[r2SCAN] Sr3Ir2Ge4 (C2/m): ħω_p = 3.41 eV, square root of the mean-square Fermi velocity = 5.24 ×10⁵ m/s, ρ·λ = 24.6 ×10⁻¹⁶ Ω m², lowest free-carrier plasma energy = 1.19 eV, maximum plasma frequency = 4.76 eV, resistivity scaling figure of merit ρλ for the best axis = 14.0 ×10⁻¹⁶ Ω m²
[r2SCAN] TiRhPtCu (F-43m): ħω_p = 3.54 eV, square root of the mean-square Fermi velocity = 4.71 ×10⁵ m/s, ρ·λ = 20.2 ×10⁻¹⁶ Ω m²
[r2SCAN] Ba2Au4Zn3In (P-4m2, tetragonal): ħω_p = 4.06 eV, square root of the mean-square Fermi velocity = 5.82 ×10⁵ m/s, ρ·λ = 18.8 ×10⁻¹⁶ Ω m², lowest free-carrier plasma energy = 3.15 eV, maximum plasma frequency = 4.45 eV, resistivity scaling figure of merit ρλ for the best axis = 15.5 ×10⁻¹⁶ Ω m²
[r2SCAN] BaCu5Ga7 (Imm2): ħω_p = 4.99 eV, square root of the mean-square Fermi velocity = 7.59 ×10⁵ m/s, ρ·λ = 15.9 ×10⁻¹⁶ Ω m², lowest free-carrier plasma energy = 4.86 eV, maximum plasma frequency = 5.25 eV, resistivity scaling figure of merit ρλ for the best axis = 14.1 ×10⁻¹⁶ Ω m²
[r2SCAN] Ca2Au9Sn (R-3m, rhombohedral): ħω_p = 4.11 eV, square root of the mean-square Fermi velocity = 7.20 ×10⁵ m/s, ρ·λ = 22.5 ×10⁻¹⁶ Ω m², lowest free-carrier plasma energy = 3.88 eV, maximum plasma frequency = 4.54 eV, resistivity scaling figure of merit ρλ for the best axis = 19.9 ×10⁻¹⁶ Ω m²
[r2SCAN] MgRhAu2 (I4/mmm, tetragonal): ħω_p = 4.72 eV, square root of the mean-square Fermi velocity = 4.32 ×10⁵ m/s, ρ·λ = 11.5 ×10⁻¹⁶ Ω m², lowest free-carrier plasma energy = 4.70 eV, maximum plasma frequency = 4.75 eV, resistivity scaling figure of merit ρλ for the best axis = 10.4 ×10⁻¹⁶ Ω m²
[r2SCAN] SrPt2Au4 (I4/mmm, tetragonal): ħω_p = 4.27 eV, square root of the mean-square Fermi velocity = 5.79 ×10⁵ m/s, ρ·λ = 16.9 ×10⁻¹⁶ Ω m², lowest free-carrier plasma energy = 3.09 eV, maximum plasma frequency = 4.75 eV, resistivity scaling figure of merit ρλ for the best axis = 14.1 ×10⁻¹⁶ Ω m²
[r2SCAN+rVV10] Mn3SbTe3 (P6_3/m, hexagonal): ħω_p = 1.34 eV, square root of the mean-square Fermi velocity = 2.22 ×10⁵ m/s, ρ·λ = 70.6 ×10⁻¹⁶ Ω m², lowest free-carrier plasma energy = 0.92 eV, maximum plasma frequency = 1.93 eV, resistivity scaling figure of merit ρλ for the best axis = 38.4 ×10⁻¹⁶ Ω m²
[r2SCAN] TiWGe (Pnma, orthorhombic): ħω_p = 3.26 eV, square root of the mean-square Fermi velocity = 3.86 ×10⁵ m/s, ρ·λ = 19.2 ×10⁻¹⁶ Ω m², lowest free-carrier plasma energy = 2.77 eV, maximum plasma frequency = 3.63 eV, resistivity scaling figure of merit ρλ for the best axis = 15.8 ×10⁻¹⁶ Ω m²
[r2SCAN] ScAuGa (P-62m, hexagonal): ħω_p = 3.20 eV, square root of the mean-square Fermi velocity = 5.72 ×10⁵ m/s, ρ·λ = 28.6 ×10⁻¹⁶ Ω m², lowest free-carrier plasma energy = 0.76 eV, maximum plasma frequency = 5.44 eV, resistivity scaling figure of merit ρλ for the best axis = 10.1 ×10⁻¹⁶ Ω m²
[r2SCAN+rVV10] Ag3Br3F (Cmcm, orthorhombic): ħω_p = 2.54 eV, square root of the mean-square Fermi velocity = 3.34 ×10⁵ m/s, ρ·λ = 28.3 ×10⁻¹⁶ Ω m², lowest free-carrier plasma energy = 0.45 eV, maximum plasma frequency = 4.10 eV, resistivity scaling figure of merit ρλ for the best axis = 11.3 ×10⁻¹⁶ Ω m²
[r2SCAN] Hf6NbIn5 (Cmmm, orthorhombic): ħω_p = 2.62 eV, square root of the mean-square Fermi velocity = 3.21 ×10⁵ m/s, ρ·λ = 24.5 ×10⁻¹⁶ Ω m², lowest free-carrier plasma energy = 2.55 eV, maximum plasma frequency = 2.66 eV, resistivity scaling figure of merit ρλ for the best axis = 24.2 ×10⁻¹⁶ Ω m²
[r2SCAN] Cu8Al2Si (C2/m, monoclinic): ħω_p = 7.05 eV, square root of the mean-square Fermi velocity = 9.64 ×10⁵ m/s, ρ·λ = 9.94 ×10⁻¹⁶ Ω m², lowest free-carrier plasma energy = 6.70 eV, maximum plasma frequency = 7.23 eV, resistivity scaling figure of merit ρλ for the best axis = 9.44 ×10⁻¹⁶ Ω m²
[r2SCAN] Ti4SnBi (C2/m, monoclinic): ħω_p = 2.48 eV, square root of the mean-square Fermi velocity = 2.70 ×10⁵ m/s, ρ·λ = 24.6 ×10⁻¹⁶ Ω m², lowest free-carrier plasma energy = 2.26 eV, maximum plasma frequency = 2.80 eV, resistivity scaling figure of merit ρλ for the best axis = 20.0 ×10⁻¹⁶ Ω m²
[r2SCAN] Pd2Ge3 (Pnma, orthorhombic): ħω_p = 3.66 eV, square root of the mean-square Fermi velocity = 6.80 ×10⁵ m/s, ρ·λ = 25.9 ×10⁻¹⁶ Ω m², lowest free-carrier plasma energy = 1.75 eV, maximum plasma frequency = 4.79 eV, resistivity scaling figure of merit ρλ for the best axis = 14.5 ×10⁻¹⁶ Ω m²
[r2SCAN] Ca2Au3Bi (Pmm2): ħω_p = 4.93 eV, square root of the mean-square Fermi velocity = 8.29 ×10⁵ m/s, ρ·λ = 18.1 ×10⁻¹⁶ Ω m², lowest free-carrier plasma energy = 4.34 eV, maximum plasma frequency = 5.84 eV, resistivity scaling figure of merit ρλ for the best axis = 15.4 ×10⁻¹⁶ Ω m²